CdHgSTe (112̄0) surface [P3m1], 6.5 Å slab
functional: DFT (PBEsol)
calculated band gap: 1.49 eV

Zn₅HgS₄Se₂ [Cm]
functional: PBE+U
calculated band gap: 1.03 eV

Ti2FeNi3O8 [C2/m]
functional: DFT (PBEsol)
calculated band gap: 0.00 eV

zirconium orthogermanate (ZrGeO₄) [Cmmm], (0 1 0) surface plane, 10.1 Å slab
functional: r2SCAN meta-GGA
calculated band gap: 1.25 eV

Ga₂InP₂As (1 0 0) surface [Imm2], 4.0 Å slab
functional: HSE06@PBE
calculated band gap: 2.47 eV

Cd₂HgZnTe₄ [C2]
functional: HSE06@PBE
calculated band gap: 1.21 eV

HfSiC2 [R3m], (11-20) surface, 9.9 Å film
functional: DFT (PBE)
calculated band gap: 0.77 eV

HfO2 [P42/nmc], (100) surface, 7.1 Å film
functional: PBE0@PBE
calculated band gap: 6.26 eV
lab value: HfO2 (phase not stated): band gap 6.0 eV (gate dielectric)